Calculated properties

compound; space group; case; theory; hole mass (harmonic mean over directions) [m_e]; experiment
GaAs; #216; fixed GaP cell; DFT (PBE); 0.132; unstrained GaAs (F-43m): hole mass = 0.5 m_e (298 K)